First-principles data

compound  symmetry  system  method  remark  result
4H-SiC  P63mc  Fe on C's site, 4H polytype, quasi-cubic (k) C site, charge +1, 1 unpaired electron, Fe relaxed off the site, like an interstitial beside a vacancy, no free-carrier scattering, 1e20 defects/cm³, averaged over directions  r2SCAN + T-matrix and Boltzmann transport  this method missed its lab check on dopants that give free carriers; the defect's scattering is probably a little low; leaves out scattering by the defect's spin or reorientation; may not be converged in the phonon mesh  lattice thermal conductivity at 300 K with defect scattering from force-constant changes only 181 W/(m K)
bare (111)-oriented iridium surface  -  ordered monolayer of the carboxylic acid C13H23F3O2 (R-COOH → RCOO* + ½ H2, R = 12,12,12-trifluorododecyl), 3.14 molecules per nm², 1 per cell  rev-vdW-DF2  this kind of calculation missed its lab check; such changes were mostly too negative  ΔΦ -1.27 eV